1. Ba2 In1 Zn2 [#71]: r2SCAN meta-GGA elastic shear modulus 14.3 GPa, Young's modulus (Y) 36.5 GPa, negative ratio of transverse to axial strain 0.27, ρ 5.45 g cm⁻³, bulk modulus of elasticity 25.7 GPa, universal anisotropy index A^U 1.7
2. Al1 Hf6 N1 [#148]: r2SCAN meta-GGA elastic shear modulus 57.9 GPa, Young's modulus (Y) 151 GPa, negative ratio of transverse to axial strain 0.31, ρ 12.1 g cm⁻³, bulk modulus of elasticity 130 GPa, universal anisotropy index A^U 0.93